Within r²SCAN+rVV10, C$_{8}$H$_{14}$ClN$_{3}$O$_{4}$ (space group No. 2) is found to have an E$_{f}$ of -0.39 eV/atom.

La$_{4}$Ir$_{3}$Ga (space group No. 25) was studied in r2SCAN, where its E$_{f}$ equals -0.75 eV/atom.

Sr6FeIr2O12 (space group C2/m) was studied in r²SCAN+U, where its E$_{f}$ equals -2.40 eV/atom.

CsKPaBr6 (space group P-31c) was studied in r²SCAN+rVV10, where its E$_{f}$ equals -1.85 eV/atom.

Cs$_{2}$VW$_{3}$O$_{12}$ (space group No. 166) was studied in r²SCAN+U, where its E$_{f}$ equals -2.34 eV/atom.

Nb$_{2}$S$_{3}$ (space group No. 12) was studied in r2SCAN, where its E$_{f}$ equals -1.27 eV/atom.

Nb2AuN (space group Cmcm) was studied in r2SCAN, where its E$_{f}$ equals -0.73 eV/atom.

MgNiSn$_{3}$ (space group No. 12) was studied in r2SCAN, where its E$_{f}$ equals -0.02 eV/atom.

Within r2SCAN, Ba2Pd3Ga (space group Cmcm) is found to have an E$_{f}$ of -0.60 eV/atom.

PdPt$_{3}$In (space group No. 62) was studied in r2SCAN, where its E$_{f}$ equals -0.36 eV/atom.

NbNi$_{4}$P$_{2}$ (space group No. 136) was studied in r2SCAN, where its E$_{f}$ equals -0.66 eV/atom.

LiSrNb$_{2}$O$_{6}$F (space group No. 119) was studied in r2SCAN, where its E$_{f}$ equals -3.10 eV/atom.

La$_{2}$Au$_{3}$Zn$_{4}$In (space group No. 115) was studied in r2SCAN, where its E$_{f}$ equals -0.59 eV/atom.

Within r2SCAN, Ca2InGa6 (space group P-3m1) is found to have an E$_{f}$ of -0.38 eV/atom.

Ni$_{2}$Pd$_{4}$Cu (space group No. 1) was studied in r2SCAN, where its E$_{f}$ equals 0.00 eV/atom.

V$_{5}$WRu$_{2}$ (space group No. 139) was studied in r2SCAN, where its E$_{f}$ equals -0.30 eV/atom.